First-principles data

1. amorphous oxide of Ga and Zn in the atomic ratio 2:1, Ga atom (bonded to 5 O; 3.97 Å from the defect) at an O vacancy holding two H (charge 0; as two H on metals; the missing O was bonded to 2 Ga and 1 Zn; nearest metals Ga at 1.7 Å, Ga at 1.9 Å, Zn at 2.0 Å, Zn at 3.0 Å and Ga at 3.1 Å): r2SCAN (remark: not checked against measurements; a learned potential made the glass; with the core hole its sign may differ) ΔEB(Ga 1s, initial state) with respect to the pristine-film Ga average -0.09 eV, Ga 1s binding energy shift without final-state effects, relative to the same atom in the absence of the defect -0.06 eV
2. α-AlF3(01-12) with one extra AlF3 formula unit, reaction Al* + 3 F* + 3 iPrOH(g) → Al(OiPr)3(g) + 3 HF(g) at the added Al atom (originally bonded to 5 F), surface area of 1.92 nm² per cell: RPBE//r²SCAN+rVV10 (remark: r2SCAN+rVV10 missed its lab check on which materials etch) overall reaction energy, normalized per atom removed 3.57 eV
3. bare Ni(111), O atom (in ClMoO2; bonded to Mo, and to 2 Ni of the surface) of reacted MoO2Cl2 (split into ClMoO2 (on Ni) and Cl (on Ni)), coverage 1.20 per nm²: r²SCAN ΔSCF on r²SCAN+rVV10 geometries (remark: not checked against measurements; other products may be lower) ΔBE(O 1s) vs. O bonded to Mo in MoO2Cl2(g) (adsorbate-free surface work function Φ added) -3.20 eV, O 1s BE shift, initial-state part (adsorbate-free surface WF added, reference: O bonded to Mo in gas-phase MoO2Cl2) -0.15 eV, electronic relaxation part of the work-function-corrected oxygen 1s XPS shift vs. O attached to Mo in MoO2Cl2 vapour (Φ of the adsorbate-free surface added) -3.05 eV
4. theta-Al2O3, platinum interstitial defect, minimum-energy geometry along the jump path: PBEsol (remark: not checked against measurements) P_min (q = 0), lowest principal value of the elastic dipole tensor Pij (P > 0 for expansion) 15.6 eV, median of the three elastic dipole tensor eigenvalues for the defect with charge 0 (positive when the crystal tends to expand) 23.7 eV, largest principal value of the elastic dipole tensor in charge state 0 (positive for lattice expansion) 30.3 eV
5. reaction AlH3(N(CH3)3)* → AlH3* + N(CH3)3* on Al/Rh-terminated RhAl(110) precovered with 5.9 Cl per nm², in-plane cell area 1.01 nm²: harmonic transition-state theory on rev-vdW-DF2 (remark: this method missed its lab check on clean surfaces' barriers; the layer rearranges into a higher form than its reference, and a lower one may exist; the barrier may be too high, as the path starts above the reactants' lowest state; only an estimate, as no saddle converged; may be too fast, as any rise to the separated fragments isn't counted) log10 of the rate constant of the forward reaction in s⁻¹ at 200 °C 2.6, log10 of the rate constant of the forward reaction in s⁻¹ at 300 °C 4.6, log10 of the rate constant of the forward reaction in s⁻¹ at 400 °C 6.0
6. Co(0001) + 9.5 Cl/nm² (adsorbed on the bare surface), reaction 1/2 Cl2(g) → Cl(surface), surface area of 0.63 nm² per cell: r²SCAN+rVV10 (remark: this method missed its lab check) ΔEr averaged over coverage from 0 to this value -2.29 eV, avg. reaction energy, initial coverage 6.3 nm⁻², final coverage as stated -1.55 eV
7. TiO2 in the rutile structure with Ti partially replaced by Y and V (1 and 1, respectively, in 16 formula units), most stable of the configurations considered, sp. gr. P1, a ≤ b (ideal rutile axes), single domain at 0 K, cell fixed at its stress-free shape and volume: LDA (remark: the same calculation in r2SCAN+rVV10 missed its lab check; the rutile cell can't hold a distortion that may lower it; the cell is polar, so this may be a frozen ferroelectric's response; undoped rutile TiO2 comes out much too soft) dielectric constant along c between fields of ±1 MV/cm 222, field-induced polarization at 1 MV/cm along c (stiffer field polarity) 18.62 μC/cm2, volumetric energy density stored at a c-axis bias of 1 MV/cm of the stiffer polarity 8.34 J/cm³, polarization change ΔP from 0 to 1 MV/cm along the softer of the ±c directions 20.45 μC/cm2, electrostatic energy density stored under a field of 1 MV/cm applied in the softer sense of the c axis 9.02 J/cm³
8. single Au adatom on α-cristobalite SiO2(101) with 2.4 OSiMe3 and 2.4 OH per nm², no chemical reaction with the support: PBEsol (remark: the same calculation in r2SCAN+rVV10 missed its lab check; may include a change of the surface itself; an atom lies within the surface) E_bind vs. free atom (> 0 if bound) 0.42 eV
9. an extra Ni atom in borophosphosilicate glass with three B and two P to 14 Si, charge -1, mean over cells' lowest sites: r2SCAN (remark: the glass is a bond-switching model) Bader charge of Ni 0.58 e, total magnetization 1 Bohr magnetons
10. Ti2AlC (space group P63/mmc, hexagonal), fluorine interstitial migration, direction of highest diffusivity, in the (001) plane, exposed to F2 at 1 bar, treated as a dilute solid solution with no compound precipitation: PBEsol + harmonic transition-state theory on rescaled r²SCAN geometries and vibrations (remark: not checked against measurements; one saddle of the network is mostly a move of host atoms, with an assumed prefactor; beyond the dilute limit, so only a formal value) log₁₀ of the permeability Φ (atoms m⁻¹ s⁻¹) at 100 °C 44.6, log₁₀ of the permeability Φ (atoms m⁻¹ s⁻¹) at 400 °C 32.9, log₁₀ of the permeability Φ (atoms m⁻¹ s⁻¹) at 800 °C 27.5
11. MgZn3Se4 (space group P-43m), interstitial O, an ordered alloy: DD-RSH-CAM r_min(O–Se), charge state q = +1 1.72 Å, r_min(O–Se), charge state q = 0 1.80 Å, r_min(O–Mg), charge state q = -2 1.94 Å
12. Mo3Si (space group Pm-3n, cubic), copper replacing molybdenum, Δμi ≤ 0 and vacancy E_f ≥ 0 as the only bounds on the rich limits, no limits from other compounds: RPBE on r²SCAN geometries (remark: not checked against measurements) solution energy of Cu under Mo-rich conditions, relative to bulk Cu 1.83 eV, solution energy of Cu under Si-rich conditions, relative to bulk Cu 1.42 eV
13. O vacancy with added H and OH near the interface of nitrided SiO2 on the polar faces of 4H-SiC, d = 0.9 Å into nitrided a-SiO2, interface 1 (4H-SiC Si face, (0001)): HISS (remark: one site in one model; a lower structure may be missing; the same calculation in HSE06 missed its lab check) (+2/0) charge transition level above the VBM of 4H-SiC 1.39 eV
14. amorphous oxide of In and Ga in the atomic ratio 1:2, In atom (with a share of the trapped electrons; neighbours O at 2.11, 2.23, 2.27 and 2.30 Å; nearest metal In at 2.82 Å; 4.13 Å from the defect) at interstitial H (charge -1; as a hydroxyl; nearest metals Ga at 2.5 Å, Ga at 2.6 Å, In at 2.7 Å, In at 3.2 Å and Ga at 3.2 Å): HSE06 on r²SCAN geometries (remark: such values missed their lab check, which had only other elements; a learned potential made the glass; metals trap two of the electrons, and in HSE06 such forms are almost never as stable as charge +1) quadrupole coupling constant C_Q of ¹¹⁵In -361 MHz, electric-field-gradient (EFG) asymmetry η 0.52
15. aqueous hydrolysis of the silicon–nitrogen bond by H2O in silicon nitride modeled as the Si(OH)3-NHSiH3 cluster, pure water, 6 explicit water molecules added, associative alternative to the lowest pathway identified: PBE0-D3(BJ)/SMD//B3LYP-D4 (remark: this method missed its lab check; ωB97M-V's Si-N barriers are far below those from measured etch rates) ΔG‡ at 25 °C (maximum rise in G from the reactants or any prior minimum) 68.0 kJ mol⁻¹
16. O/Ru(0001) at a coverage of 1.3 atoms/nm², recoil ejection of RuO from the surface, recoil of 10.3 eV along the outward normal given to the entire RuO group with the ligands it shares with neighbours, 9 Ru–Ru and 2 O–Ru bonds to the surface, Ru 1.09 Å beneath the top atom, cell area 0.76 nm², 0 K, one trajectory, leaving fragment counted as the kicked atoms and ligands that stayed on, excluding any that detached: r²SCAN molecular dynamics spin moment integrated in the departing fragment's atomic spheres at 167.72 fs 3.32 Bohr magnetons